Simulation summary

Formula & Space group & Functional & Result \\
\hline
ordered Cs1.5Na0.5CO3 & P-3m1 & r2SCAN & d_NN(C–O) 1.30 angstrom; d_NN(Na–O) 2.62 angstrom; d_NN(Cs–O) 3.02 angstrom \\
MgAlF5 & Immm & r2SCAN & d_NN(Al–F) 1.76 angstrom; d_NN(Mg–F) 1.89 angstrom \\
C4H2N2O2STl2 & P2_1/c & r²SCAN+rVV10 & d_NN(Tl–N) 2.80 angstrom \\
HfGaGe & Cmcm & r2SCAN & minimum Ga–Ga interatomic distance 2.68 angstrom; d_NN(Hf–Ge) 2.72 angstrom \\
C23H28NO3P & P1 & r²SCAN+rVV10 & d_NN(C–H) 1.08 angstrom; minimum C–C interatomic distance 1.21 angstrom; d_NN(C–N) 1.34 angstrom; d_NN(C–O) 1.46 angstrom; d_NN(P–O) 1.46 angstrom \\
SrAg2In & P6_3/mmc & r2SCAN & d_NN(Ag–In) 2.83 angstrom; d_NN(Sr–Ag) 3.21 angstrom \\
NaTl2CrF6 & Fm-3m & r²SCAN+U & d_NN(Cr–F) 1.92 angstrom; d_NN(Na–F) 2.29 angstrom; d_NN(Tl–F) 2.98 angstrom \\
FeVO3 & P2_1/c & r²SCAN+U & d_NN(V–O) 1.71 angstrom; d_NN(Fe–O) 1.99 angstrom \\